compound; space group; functional; result
Au1 Ni1 Ta1 Ti1; P4mm, tetragonal; r2SCAN meta-GGA; "unscreened Drude plasma frequency ħω_p 4.30 eV; minimum unscreened ħω_p over polarizations 3.24 eV; lowest plasmon frequency 13.35 eV; solar absorptance at zero transmittance 43 %; visible light transmittance of a 10 nm film 15 %; spectral extent of optical hyperbolicity 0.02 eV"
Si1 Ti3; Pm-3m, cubic; r2SCAN meta-GGA; "Fermi-level DOS projected onto Ti 3d orbitals (per eV per Ti atom) 0.90; Fermi-level DOS projected onto Si 3p orbitals (per eV per Si atom) 0.30"
Ca1 Ga2; Imma, orthorhombic; r2SCAN meta-GGA; "number of electrons in occupied 4s states per Ga atom 1.2; normalized first moment of the occupied Ga 4s projected density of states about EF -6.92 eV; number of electrons in occupied 4p states per Ga atom 2.5; normalized first moment of the occupied Ga 4p projected density of states about EF -3.13 eV"
Cl8 K1 Np2 Rb1; P-1, triclinic; r2SCAN+U; neptunium site moment 3.68 μ_B